Calculated properties

GaN (gallium nitride) in No. 186, H substituting for N at an a-type threading edge dislocation (TED), Burgers vector 1/3⟨11-20⟩, line along [0001], glide plane (1-100), core structure: 8 ring, one defect per 10.4 Å of line
functional: r2SCAN
nearest-neighbor distance of H at the dislocation core, charge state 0: 1.67 angstrom
Löwdin charge on H at the dislocation core in charge state 0: -0.09 e
distance of the lowest-energy site from the dislocation core centre, charge state 0: 0.6 angstrom
excess Voronoi volume of its most stable site in the clean dislocation core, for charge state 0: 4.4 %